Simulation summary

[r2SCAN ΔSCF on r2SCAN+rVV10 geometries] bare amorphous InGaZnO4, surface Ga atom (bonded to 4 O, and to N of the adsorbate; 1.9 Å below the adsorbate-free surface's top heavy atom) beside intact adsorbed SiH(NMe2)3, coverage 0.86 per nm² (remark: its lab check passed, but had no case like this; one small patch, and a learned potential made the glass; at best metastable, as a reacted form is lower; a bond of the surface opens): ΔE_B(Ga 2p3/2) relative to the substrate line = -0.06 eV, initial-state component of the Ga 2p3/2 binding energy shift with respect to the substrate line = -0.15 eV, final-state relaxation term in BE(Ga 2p3/2) − BE(substrate Ga 2p3/2) = 0.09 eV